r2SCAN meta-GGA predicts that FrSc(CO$_3$)$_2$ (C2/c) has an electron density of states mass of 1.1 m_e, an effective density of conduction states at 300 K of 3e+19 per cm³, a distance to the next conduction band of 0.17 eV, a hole mass of 4.6 m_e, a hole density of states mass of 9.3 m_e and an effective density of valence states at 300 K of 7.2e+20 per cm³.
r2SCAN meta-GGA predicts that Sr$_2$PtAuGa$_4$ (Amm2) has an interband ε2 (0.5 eV) of 49, an interband ε2 (0.75 eV) of 45, an interband ε2 (1 eV) of 28, an interband ε2 (1.25 eV) of 22, an interband ε2 (1.5 eV) of 24 and an interband ε2 (2 eV) of 13.
r2SCAN+U gives Ce$_2$PaO$_4$Se (P4/mmm) a mean Bader basin volume (Ce) of 19.1 Å³, a mean Bader basin volume (Pa) of 16.5 Å³, a mean Bader basin volume (O) of 12.7 Å³ and a mean Bader basin volume (Se) of 34.3 Å³.
r2SCAN meta-GGA gives LaEuPd$_4$Si$_4$ (P4/mmm) a quadrupole coupling size (Eu) of 39.5 MHz, a highest NQR line (Eu) of 11.9 MHz, a field gradient Vzz (Pd) of 1.29 ×10²¹ V/m², a field gradient's asymmetry (Pd) of 0.46, a quadrupole coupling size (Pd) of 20.6 MHz and a highest NQR line (Pd) of 5.96 MHz.
r2SCAN meta-GGA predicts that Ba2Pd6SnSi (C2/m) has a states at the Fermi level per eV per atom of its element (Ba 5d) of 0.25, a states at the Fermi level per eV per atom of its element (Pd 4d) of 0.22, a states at the Fermi level per eV per atom of its element (Sn 5s) of 0.042, a states at the Fermi level per eV per atom of its element (Sn 5p) of 0.81 and a states at the Fermi level per eV per atom of its element (Si 3p) of 0.63.
r2SCAN meta-GGA gives La$_{11}$Mn$_4$Ge$_6$ (C2/m) a nearest neighbours (Mn–Ge) of 2.61 Å, a nearest neighbours (Mn–Mn) of 2.61 Å, a nearest neighbours (La–Mn) of 3.08 Å and a nearest neighbours (La–Ge) of 3.15 Å.
r2SCAN meta-GGA predicts that NbW$_3$Mo$_2$ (Imma) has a permittivity at 633 nm (ε1) of -1.6 and a permittivity at 633 nm (ε2) of 26.
r2SCAN meta-GGA predicts that LaNi$_4$Ge$_2$ (R$\bar{3}$m) has a field gradient Vzz (La) of -5.11 ×10²¹ V/m², a field gradient's asymmetry (La) of 0.00, a quadrupole coupling size (La) of 25.5 MHz, a highest NQR line (La) of 5.46 MHz, a field gradient Vzz (Ge) of -3.10 ×10²¹ V/m² and a field gradient's asymmetry (Ge) of 0.00.
r2SCAN+rVV10 predicts that C16H13NO5S2Se (P21) has a volume of 10.2 Å³/atom.
r2SCAN+rVV10 predicts that TiW$_2$Te$_2$Se$_4$ (P3m1) has a density of 7.84 g/cm³.
r2SCAN meta-GGA predicts that ScBe$_3$As$_3$ (R$\bar{3}$) has a nearest neighbours (Be–As) of 2.27 Å and a nearest neighbours (Sc–As) of 2.73 Å.
r2SCAN+rVV10 gives Y$_4$SnSb$_2$ (I$\bar{4}$2d) a mean Bader charge (Y) of 1.51 e, a mean Bader charge (Sn) of -2.12 e and a mean Bader charge (Sb) of -1.96 e.
r2SCAN meta-GGA predicts that Cu$_6$Zn$_2$Ga (C2/m) has a unscreened plasma energy of free electrons of 8.58 eV, a least unscreened plasma energy over polarisations of 8.25 eV, a lowest plasmon of 12.79 eV, a plasmonic quality −ε1/ε2 at 633 nm of 1.9, a sunlight absorbed by an opaque piece of 20 % and a daylight through a 10 nm film of 39 %.
r2SCAN meta-GGA gives Hf$_2$V$_4$Zn$_3$C$_3$ (C2/c) a plasma frequency of 1.91 eV, a rms Fermi velocity of 2.07 ×10⁵ m/s, a resistivity times mean free path of 30.3 ×10⁻¹⁶ Ω m², a lowest plasma frequency of 1.79 eV, a highest plasma frequency of 2.09 eV and a resistivity times mean free path along best axis of 25.5 ×10⁻¹⁶ Ω m².
r2SCAN meta-GGA predicts that Pt$_2$B (Pnma) has an interband ε2 (3 eV) of 13 and an interband ε2 (5 eV) of 9.5.
r2SCAN+rVV10 predicts that SrFeZnP (P4/nmm) has a nearest neighbours (Fe–P) of 2.29 Å, a nearest neighbours (Zn–Zn) of 2.67 Å and a nearest neighbours (Sr–P) of 3.09 Å.
r2SCAN meta-GGA predicts that Ac2O2S (P-3m1) has a field gradient Vzz (S) of 1.10 ×10²¹ V/m², a field gradient's asymmetry (S) of 0.00, a quadrupole coupling size (S) of 1.84 MHz and a highest NQR line (S) of 0.920 MHz.
r2SCAN meta-GGA predicts that Fe$_3$Pd$_{12}$Au (P4/mmm) has a states at Fermi level with spin-orbit coupling of 0.64 per eV per atom.
r2SCAN meta-GGA predicts that Ir-193 Mossbauer data on CaIrGe (P4/nmm) has an isomer shift against Ir metal (Ir) of -0.43 mm/s.
r2SCAN meta-GGA predicts that Ru-99 Mossbauer data on La$_8$RuRh$_2$ (C2/m) has an isomer shift against Ru metal (Ru) of 0.29 mm/s, a quadrupole coupling (Ru) of -0.46 mm/s, a field gradient Vzz (Ru) of -5.95 ×10²¹ V/m² and a field gradient's asymmetry (Ru) of 0.59.
r2SCAN meta-GGA predicts that LaRuAsF (P4/nmm) has a field gradient Vzz (La) of -2.27 ×10²¹ V/m², a field gradient's asymmetry (La) of 0.00, a quadrupole coupling size (La) of 11.3 MHz, a highest NQR line (La) of 2.42 MHz, a field gradient Vzz (Ru) of 1.77 ×10²¹ V/m² and a field gradient's asymmetry (Ru) of 0.00.
r2SCAN meta-GGA predicts that Ca4Mg2Zn3 (C2/m) has a reflectance (450 nm) of 57 %, a reflectance (550 nm) of 67 %, a reflectance (633 nm) of 74 % and a reflectance (650 nm) of 75 %.
r2SCAN+rVV10 predicts that Sr$_4$As$_3$ (Pbam) has an electrons per atom (filled shells, As 4s) of 1.8, a band centre from the valence band top (filled shells, As 4s) of -9.36 eV, an electrons per atom (filled shells, As 4p) of 4.8 and a band centre from the valence band top (filled shells, As 4p) of -1.37 eV.
r2SCAN+U gives BiNiO(AsO$_4$) (P$\bar{1}$) a calculated band gap of 3.60 eV.
r2SCAN with spin–orbit coupling gives Li8Sb2Se (Immm) a valence spin splitting of 0.00 meV, a valence spin splitting coefficient α of 0.00 eV Å, a conduction spin splitting of 0.00 meV and a conduction spin splitting coefficient α of 0.00 eV Å.
r2SCAN+rVV10 gives C15H13ClN4O4 (P-1) a formation energy of -0.04 eV/atom.
r2SCAN meta-GGA gives Rb$_3$TlF$_6$ (I4/mmm) a gap slope with pressure of -88.3 meV/GPa, a calculated gap slope with log volume of 1.99 eV, a calculated least direct gap slope with log volume of -1.07 eV and a hydrostatic bulk modulus of 22.5 GPa.
HSE06 hybrid DFT predicts that hexagonal KZn4SbO7 (P63mc, No. 186) has a calculated least direct gap of 2.88 eV, a calculated band gap with spin-orbit coupling of 2.88 eV and a calculated least direct gap with spin-orbit coupling of 2.89 eV.
r2SCAN meta-GGA predicts that TaMo (P4/nmm) has a formation energy of -0.18 eV/atom.
r2SCAN meta-GGA gives La$_5$Co$_2$Ge (I4/mcm) a shear modulus of 11.7 GPa, a Young's modulus of 32.5 GPa, a Poisson ratio of 0.38, a density of 6.93 g/cm³, a hydrostatic bulk modulus of 46.0 GPa and a universal anisotropy index of 0.71.
r2SCAN with spin–orbit coupling gives Ag$_6$CuF$_8$ (C2/m) an orbital moments (spins along b, Cu) of 0.033 μB and an orbital moments (spins along [0.58 0 1], Cu) of 0.033 μB.
r2SCAN+rVV10 predicts that BaAgInTe$_3$ (P2$_1$/m) has a field gradient Vzz (Ag) of 1.55 ×10²¹ V/m², a field gradient's asymmetry (Ag) of 0.39, a field gradient Vzz (Ba) of 3.38 ×10²¹ V/m², a field gradient's asymmetry (Ba) of 0.09, a quadrupole coupling size (Ba) of 19.3 MHz and a highest NQR line (Ba) of 9.66 MHz.